Calculated properties

* TaMoReS6 (Cm), sheet, 1 layer: HSE06+D3 VBM depth below vacuum 6.02 eV
* Ga4BP4Sb (R3m), (11-20) surface, 7.6 Å film: r²SCAN VBM depth below vacuum 5.01 eV
* HgZn3SSe3 (Cm), (010) surface, slab thickness = 10.0 Å: PBEsol VBM depth below vacuum 5.61 eV
* GaP (P42/mnm), (001) surface, 3.8 Å film: PBEsol VBM depth below vacuum 5.88 eV [measured: GaP (F-43m): ionisation energy = 5.86 eV]
* In5Cl3I2 (C2/m), (100) surface, slab thickness = 12.7 Å: HSE06 VBM depth below vacuum 5.52 eV
* MgAg2SiSSe3 (Cm), (010) surface, 12.2 Å film: HSE06 VBM depth below vacuum 6.27 eV
* Ga4Te2SeS, neutral Ga vacancy (site 5 of 8) in a sheet, 32-atom cell: r2SCAN+D3(BJ) (remark: doubtful) VBM depth below vacuum 5.48 eV
* ZnGeO3 (Pnma), (001) surface, 10.0 Å film: HSEsol VBM depth below vacuum 8.13 eV
* V2AuS4 (Imm2), (110) surface, 12.3 Å film: HSE06 VBM depth below vacuum 5.15 eV
* ZrW2O8, N-for-O substitution (N(O)) (1-fold site) in a sheet, 1 out of 24: HSE06 VBM depth below vacuum 8.71 eV
* Ga3Al2P4Sb (R3m), (11-20) surface, slab thickness = 5.9 Å: HISS VBM depth below vacuum 5.71 eV
* BaBi2O6 (P-31m), (11-20) surface, slab thickness = 8.4 Å: r²SCAN VBM depth below vacuum 7.21 eV
* WMoS2Te2 (P2/m), 2D slab, 2-layer-thick film: r2SCAN+D3(BJ) VBM depth below vacuum 5.92 eV
* BeGeAs2 (I-42d), (110) surface, slab thickness = 7.6 Å: MS2 VBM depth below vacuum 5.32 eV
* SrCa5S6 (C2/m), (010) surface, slab thickness = 12.1 Å: HISS VBM depth below vacuum 5.40 eV
* Rb2NiS2 (Immm), (010) surface, slab thickness = 10.7 Å: HSE06 VBM depth below vacuum 4.46 eV
* BiGaSe3 (P2_1/m), (010) surface, slab thickness = 11.7 Å: r²SCAN (remark: doubtful: the cells may differ in a second way, such as a distortion that only some of them made, so their differences needn't come from the stated change) VBM depth below vacuum 5.62 eV
* AgSbS2 (P2/c), (001) surface, slab thickness = 5.4 Å: r²SCAN VBM depth below vacuum 5.39 eV
* NiAs-type BaO (P63/mmc), (10-10) surface, 16.2 Å film: mBEEF VBM depth below vacuum 1.96 eV [measured: BaO (Fm-3m): ionisation energy = 5 eV (photoemission threshold)]
* LiAlSe2 (Pna2_1), (010) surface, slab thickness = 4.1 Å: MGGAC VBM depth below vacuum 6.71 eV
* Al2Te3 (Cc), (010) surface, slab thickness = 6.3 Å: LAK VBM depth below vacuum 5.37 eV
* MgCd2STe2 (P3m1), (11-20) surface, slab thickness = 6.6 Å: PBEsol VBM depth below vacuum 5.61 eV
* AgZnAsO4 (I-4), (100) surface, slab thickness = 7.5 Å: PBEsol VBM depth below vacuum 6.55 eV
* KLiZnTe2 (C2/m), (110) surface, slab thickness = 8.3 Å: HSE06 VBM depth below vacuum 5.08 eV